DFT (LDA) gives hexagonal ordered Sn0.5Ge0.5 [P-6m2] a cell volume per atom of 27.4 Å^3/atom.
DFT-PBEsol predicts that monoclinic Nb2O8W [Cm] has a cell volume per atom of 13.9 Å^3/atom.
OFR2 gives monoclinic Mg6NbPb3Ti2 [C2/m] a cell volume per atom of 20.0 Å^3/atom.
DFT-HSE06 predicts that cubic AlCuPd2 [Fm-3m] has a cell volume per atom of 13.7 Å^3/atom.
DFT-HSE06 predicts that tetragonal Br2Cl4HfRb2 [I4/mmm] has a cell volume per atom of 32.8 Å^3/atom.
PBE0 predicts that monoclinic Cd2MgO7Zn4 [Cm] (under biaxial strain of +1% in the (001) plane) has a cell volume per atom of 10.8 Å^3/atom.
PET-OMat-S (machine-learned potential) predicts that TiTa3V2N6 [R32] has a cell volume per atom of 9.9 Å^3/atom.
MS0 gives cubic ordered Mg0.75Hg0.25S [P-43m] (uniaxially strained by -1.5% along [001]) a cell volume per atom of 23.3 Å^3/atom.